Compound & Space group & Functional & Result \\
\hline
rhombohedral LaFe12B6 & R-3m & DFT-r2SCAN & principal EFG component V_zz at the La site -0.89 ×10²¹ V/m²; (V_xx − V_yy)/V_zz at the La site 0.00; unsigned quadrupole coupling constant (QCC) of La 4.41 MHz; highest La NQR frequency 0.945 MHz; principal EFG component V_zz at the B site 0.87 ×10²¹ V/m²; (V_xx − V_yy)/V_zz at the B site 0.47 \\
tetragonal Ti2IrPdCu2In2 & P-4m2 & DFT-r2SCAN & ΔE_f -0.41 eV/atom \\
Pd5TlP & P4/mmm & DFT-r2SCAN & imaginary part of the interband dielectric function at 0.5 eV 25; imaginary part of the interband dielectric function at 0.75 eV 50; imaginary part of the interband dielectric function at 1 eV 57; imaginary part of the interband dielectric function at 1.25 eV 43; imaginary part of the interband dielectric function at 1.5 eV 35; imaginary part of the interband dielectric function at 2 eV 23 \\
tetragonal LaRhAsF & P4/nmm & DFT-r2SCAN & shear modulus μ 64.3 GPa; modulus of elasticity 164 GPa; lateral contraction ratio ν 0.27; theoretical density 7.84 g/cm3; B 119 GPa; universal elastic anisotropy (A_U) 0.33 \\
monoclinic K2NiIO6 & C2/m & DFT-r2SCAN & energy above the ground-state hull 76 meV per atom; cohesion energy 3.50 eV/atom; theoretical density 3.87 g/cm3; energy of formation including the spin-orbit interaction -1.030 eV/atom \\
cubic HfFe4Ag & F-43m & DFT-r2SCAN & magnetization 1.25 T; spin polarization ratio at the Fermi level 9 % \\
monoclinic HfBr2Cl6 & C2/c & r²SCAN+rVV10 & n(Hf 5d) per atom summed over filled states 2.4; n(Br 4p) per atom summed over filled states 4.9; Br 4p-band center vs. VBM (occupied states) -1.94 eV; n(Cl 3p) per atom summed over filled states 5.3; Cl 3p-band center vs. VBM (occupied states) -2.86 eV \\
tetragonal K5Nb(CN)8 & I-4 & DFT-r2SCAN & average QTAIM charge of K 0.88 e; average QTAIM charge of Nb 2.01 e; average QTAIM charge of C 0.71 e; average QTAIM charge of N -1.51 e \\